According to r²SCAN, corundum-type gallium oxide (+3% equibiaxial strain in (10-10), other strain components zero) has an E_strain of 26.28 meV atom⁻¹ and a mean in-plane stress σ∥ (positive = tensile) of 13.75 GPa.
According to rVV10, GaB2 (space group P6/mmm) (on the lattice of AlB2) has a DOS within ~0.2 eV of EF of 0.141 states/eV per atom.
At the r²SCAN level, HfPdZn2 (space group F-43m, no. 216) shows an enthalpy of formation of -0.43 eV atom⁻¹.
At the GGA-PBEsol level, SrHfAu2Ga2 (space group P-6m2, no. 187) shows an elastic constant C33 of 115.3 GPa, an elastic constant C44 of 33.10 GPa, a ħω_p (directional average) of 3.685 eV, an in-plane Drude plasma frequency of 4.012 eV, a free-carrier plasma energy in the c direction of 2.926 eV and a direction-averaged ρλ of 23.77 10⁻¹⁶ Ω m².
At the HSE level, Mg4ZnS2SeTe2 (space group Cm) shows a theoretical VBM–CBM gap of 2.50 eV.
According to r²SCAN, Cu3Au-type TiPt3 (remark: without LO-TO splitting) has a highest-frequency Γ mode without LO–TO splitting of 171 cm⁻¹.
According to GGA-PBEsol, In2Al2PAs3 (space group R3m, no. 160) ([1-100], [11-20] shear strain component = +1.12%) has an E_strain of 0.359 meV atom⁻¹ and a shearing stress (τ) of 0.415 GPa.
According to HSE, PbSi3CGe3 (space group Pmm2, no. 25) (+3.6% equibiaxial strain in (100), other strain components zero) has an E_strain of 32.93 meV atom⁻¹ and a mean in-plane stress σ∥ (positive = tensile) of 6.633 GPa.
According to r²SCAN+D3(BJ)-ATM, Ga2Sc3N5 (space group R3m) has a directionally averaged hole effective mass (harmonic mean) of 0.799 m_e.
At the r²SCAN level, ordered Al2Te0.5S2.5 (space group P1, no. 1) shows a mass per unit volume of 2.812 g/cm3, a mean NN distance of 2.285 Å, a lattice parameter a of 6.406 Å, a unit-cell edge length b of 6.620 Å, a lattice constant c of 6.644 Å and an average distance between Te and its 2 nearest neighbours of 2.512 Å.
At the HSE12s+SOC level, La4Ga4O4Se3S5 (space group Pm) shows a theoretical VBM–CBM gap of 2.90 eV.
According to r²SCAN+SOC, ZrOsGa (space group P-62m, no. 189) has a DOS within ~0.2 eV of EF of 0.235 states/eV per atom.